Simulation summary

As in place of one Si atom 0.3 Å below the Si-terminated C49-TiSi2(021) surface, axes a < c < b / RPBE on rescaled rev-vdW-DF2 geometries (remark: the same calculation in rev-vdW-DF2 missed its lab check on pure metals; the real surface would probably be partly covered by its own adatoms) / ΔE for host + AsH₃(g) → host with As in place of one Si + 3/2 H₂(g) + Si(s): -1.30 eV / seg. energy (ref. like site at depth 5.1 Å, negative favors this site): -1.29 eV
one B atom replacing one Si atom 3.1 Å under the Si-terminated (011) face of PtSi, axes chosen so that b < a < c / RPBE on rescaled rev-vdW-DF2 geometries (remark: the same calculation in rev-vdW-DF2 missed its lab check on pure metals) / ΔE for host + BH₃(g) → host with B in place of one Si + 3/2 H₂(g) + Si(s): 0.47 eV / seg. energy (ref. like site at depth 5.1 Å, negative favors this site): -0.08 eV
RuAl(110) slab with one O atom substituted at the Al site 4.2 Å below its Al/Ru-terminated surface, structural relaxation displaces oxygen from the site / r²SCAN+rVV10 on rescaled rev-vdW-DF2 geometries (remark: the same calculation in rev-vdW-DF2 missed its lab check on pure metals; the slab may have a lower magnetic state) / E_f(O_Al) referenced to H₂O(g) − H₂(g) and solid Al: 4.73 eV
Pd in place of one Ni atom 0.3 Å below the Ni/Si-terminated NiSi(111) surface, axes b < a < c / RPBE on rescaled rev-vdW-DF2 geometries (remark: the same calculation in rev-vdW-DF2 missed its lab check on pure metals) / formation energy of substitutional Pd on the Ni site, referenced to solid Pd and ferromagnetic solid Ni: -0.28 eV / seg. energy (ref. like site at depth 4.0 Å, negative favors this site): -0.48 eV